Computed values

Calculations on the CrMnTiV(110) surface (P4mm, no. 99) (thickness t = 4.1 Å) with DFT-PBEsol yield a DOS near EF (about ±0.2 eV) of 1.417 states/eV per atom. With DFT-r2SCAN, we obtain for a substitutional tin impurity at the gallium site in Cr6GaGe (Pm-3, no. 200) (site fraction 1/4) an energy of substitution of 1.51 eV. Calculations on a neutral cobalt vacancy (site 5 of 6) in Co6Ge4Ni (P3m1, no. 156) (relative to the pure elements, supercell of 33 atoms) with DFT-PBEsol yield an E_form of -0.15 eV. With MS-B86bl, we obtain for a neutral francium vacancy in FrRb3Se2 (P-4m2, no. 115) (relative to the pure elements, supercell of 24 atoms) (remark: doubtful: it includes the strain energy of another functional's geometry) an E_form of 2.14 eV. With DFT-PBEsol, we obtain for O7Sr3Ta2 (I4/mmm, no. 139) a DOS near EF (about ±0.4 eV) of 0.217 states/eV per atom. With DFT-r2SCAN, we obtain for the AlGe2V8(100) surface (C2/m, no. 12) (thickness t = 10.8 Å) a surface formation energy of 2.22 J m-2. Calculations on a neutral calcium-on-cadmium antisite defect in CaCdCl2H2O2 (P3m1, no. 156) (32-atom simulation cell) with sX-LDA yield a calculated largest energy gap near the Fermi level of 4.708 eV and a calculated occupied-unoccupied gap of 4.708 eV. Calculations on Co2MnZn (Fm-3m, no. 225) with DFT-PBEsol yield a magnetization M of 0.81 μB/atom.